First-principles data

With r2SCAN, we obtain for TaTiV2Si2 (P4mm) (remark: doubtful) an energy of mixing from TaVSi and TiVSi in the P4/nmm structure of -18.22 meV/atom.